Formula; Space group; System; Method; Remark; ²⁷Al CQ [MHz]; net spin within the atom's Voronoi cell [electrons]
wurtzite AlN; P63mc; Ge on Al's site next to Si on Al's site, charge +1, spin 1/2, about Cs symmetry, nucleus: Al with 4 N at 1.88 to 1.90 Å, 3.13 Å from the atom with the most spin, mean of 2 alike; DD-PBE0 on HSE06 geometries; this charge is never the stable one; -2.93; 0.004